Computed values

orthorhombic TiNbSi2 in Pmm2 was studied in PBE, where its N(E) within ~0.2 eV of EF equals 0.583 states/eV per atom and its Fermi velocity averaged over the Fermi surface equals 4.527 10⁵ m/s.

cubic Ni2VSb in Fm-3m was studied in WC, where its N(E) within ~0.2 eV of EF equals 1.081 states/eV per atom, its Fermi velocity averaged over the Fermi surface equals 2.021 10⁵ m/s, its spin polarization P close to the Fermi level equals 58.85 % and its largest on-site spin moment equals 1.453 Bohr magnetons.

orthorhombic AuSn2Sb2 in Aea2 ((001)-plane biaxial strain: -1%) was studied in r²SCAN (remark: doubtful: it relaxed to a cell whose proportions differ from the given one's by over 8%), where its N(E) within ~0.2 eV of EF equals 0.413 states/eV per atom and its mean in-plane stress σ∥ (positive = tensile) equals 1.683 GPa.

BaSr4 in R-3m was studied in rev-vdW-DF2, where its N(E) within ~0.2 eV of EF equals 1.211 states/eV per atom.

rhombohedral CuGaAsCl in R3m was studied in PBEsol+D3(BJ) (remark: doubtful), where its N(E) within ~0.2 eV of EF equals 0.439 states/eV per atom.

Within PBE+SOC, hexagonal LaNiLi in P-62m (uniaxial strain ∥ [0001]: -1.2%) is found to have a N(E) within ~0.2 eV of EF of 0.625 states/eV per atom.

tetragonal CrB in I41/amd was studied in PBEsol, where its N(E) within ~0.2 eV of EF equals 0.529 states/eV per atom.

Within WC, D022 TaAl3 in I4/mmm is found to have a N(E) within ~0.2 eV of EF of 0.164 states/eV per atom and a Fermi velocity averaged over the Fermi surface of 3.450 10⁵ m/s.